Calculated properties

We ran r2SCAN on ZrCo5NiGe6 [Cmm2] (-2% biaxial strain in the (010) plane) and found that its a-axis length is 4.985 angstrom, its cell length b is 8.788 angstrom, its unit-cell parameter c is 7.579 angstrom, its D_calc is 8.806 g cm⁻³, its mean nearest-neighbour (NN) spacing is 2.401 angstrom and its shortest Ge–neighbor distance in the first coordination shell is 2.371 angstrom. When SrRuFeO6 [P-31c] (-1.5% biaxial strain in the (0001) plane) is calculated with HSE06, the a-axis length is 4.919 angstrom, the unit-cell parameter c is 11.01 angstrom, the D_calc is 4.902 g cm⁻³, the mean nearest-neighbour (NN) spacing is 1.916 angstrom, the shortest Ru–neighbor distance in the first coordination shell is 1.921 angstrom and the d_max from Ru to its first coordination shell is 1.921 angstrom. We ran r2SCAN on Sc2Pd3Ag [P4mm] (-1% biaxial strain in the (001) plane) and found that its a-axis length is 3.382 angstrom, its unit-cell parameter c is 8.997 angstrom, its D_calc is 8.342 g cm⁻³, its mean nearest-neighbour (NN) spacing is 2.773 angstrom, its shortest Pd–neighbor distance in the first coordination shell is 2.718 angstrom and its d_max from Pd to its first coordination shell is 3.382 angstrom. We ran r2SCAN on Mo5Cu [C2/m] and found that its a-axis length is 9.131 angstrom, its cell length b is 2.592 angstrom, its unit-cell parameter c is 8.807 angstrom, its D_calc is 9.871 g cm⁻³, its mean nearest-neighbour (NN) spacing is 2.592 angstrom and its cell angle beta (conventional cell) is 118.7 °. When SrPdZnAs2 [I-4m2] is calculated with r2SCAN, the a-axis length is 4.160 angstrom, the unit-cell parameter c is 11.92 angstrom, the D_calc is 6.591 g cm⁻³ and the mean nearest-neighbour (NN) spacing is 2.710 angstrom. We ran r2SCAN on Ca2Sn2SeS3 [I4/mmm] and found that its a-axis length is 5.827 angstrom, its unit-cell parameter c is 11.64 angstrom, its D_calc is 4.141 g cm⁻³ and its mean nearest-neighbour (NN) spacing is 2.883 angstrom. We ran r2SCAN on Hf4WN4 [I4/m] and found that its a-axis length is 6.974 angstrom, its unit-cell parameter c is 4.510 angstrom, its D_calc is 14.44 g cm⁻³, its mean nearest-neighbour (NN) spacing is 2.190 angstrom, its shortest W–neighbor distance in the first coordination shell is 2.229 angstrom and its d_max from W to its first coordination shell is 2.229 angstrom. When tetragonal calcium titanium oxide perovskite is calculated with HSE06, the a-axis length is 5.357 angstrom, the unit-cell parameter c is 7.747 angstrom, the D_calc is 4.062 g cm⁻³, the mean nearest-neighbour (NN) spacing is 2.037 angstrom, the shortest Ca–neighbor distance in the first coordination shell is 2.430 angstrom and the d_max from Ca to its first coordination shell is 2.678 angstrom. When it is measured, a = 5.498, c = 7.783 Å (tetragonal I4/mcm, high-temperature phase, above 1498 K transition). When CaTiO3 (Pnma) is measured, the density is 4.1 g/cm³ (293 K). We ran HSE06 on Pb2Cd2SnS5 [I4mm] (-1% biaxial strain in the (110) plane) and found that its a-axis length is 4.084 angstrom, its unit-cell parameter c is 28.50 angstrom, its D_calc is 6.417 g cm⁻³, its mean nearest-neighbour (NN) spacing is 2.662 angstrom, its shortest Sn–neighbor distance in the first coordination shell is 2.615 angstrom and its d_max from Sn to its first coordination shell is 3.438 angstrom. When Be2Mg3Se2Te3 [R3m] (+1% biaxial strain in the (0001) plane) is calculated with HSE06, the a-axis length is 4.202 angstrom, the unit-cell parameter c is 52.11 angstrom, the D_calc is 3.949 g cm⁻³, the mean nearest-neighbour (NN) spacing is 2.509 angstrom, the shortest Te–neighbor distance in the first coordination shell is 2.412 angstrom and the d_max from Te to its first coordination shell is 2.787 angstrom. When ZrMo3S5Te3 [P3m1] is calculated with r2SCAN+D3(BJ), the a-axis length is 3.347 angstrom, the unit-cell parameter c is 26.19 angstrom, the D_calc is 6.026 g cm⁻³ and the mean nearest-neighbour (NN) spacing is 2.535 angstrom. We ran r2SCAN on U4B3C5 [Pmm2] (+3.6% uniaxial strain along [100]) and found that its a-axis length is 3.349 angstrom, its cell length b is 3.593 angstrom, its unit-cell parameter c is 11.76 angstrom, its D_calc is 12.25 g cm⁻³, its mean nearest-neighbour (NN) spacing is 1.806 angstrom and its shortest C–neighbor distance in the first coordination shell is 1.473 angstrom.